Calculated properties

We ran HSE06 hybrid DFT on a (101) slab of Sc5Pd4Al (P4/mmm) (t_film = 9.7 Å) and found that its calculated band gap is 0.00 eV.

We ran HSE06 hybrid DFT on the (10-11) surface of corundum-type V2O3 (R-3c) (4.0 Å film) and found that its largest spin moment on one atom is 1.739 μB.